Simulation summary

bare Ru(0001), inhibitor layer of ethanethiol (bound by EtSH → C2H5S* + ½ H2), 1.57 nm² cell | RPBE//r²SCAN+rVV10 (remark: r2SCAN+rVV10 missed its lab check on layers' densities and losses) | differential adsorption reaction energy per molecule, 4.4 → 5.1 molecules/nm² (negative = exothermic) -0.25 eV | differential adsorption reaction energy per molecule, 5.1 → 5.7 molecules/nm² (negative = exothermic) 0.01 eV | differential adsorption reaction energy per molecule, 5.7 → 6.3 molecules/nm² (negative = exothermic) 0.81 eV | differential adsorption reaction energy per molecule, 6.3 → 7 molecules/nm² (negative = exothermic) 1.51 eV
polar orthorhombic (Pca21) HfO2 with Cr on 12.5% of the cation sites and compensating vacancies on 3.12% of the O sites, stress-free, one quasi-random Hf28Cr4O62 cell, single domain, axis 1 the long one and 3 along the polarization as counted from fluorite | GGA-PBEsol (remark: not checked against measurements) | elastic stiffness constant C44 77 GPa | elastic stiffness constant C55 71 GPa | elastic stiffness constant C66 103 GPa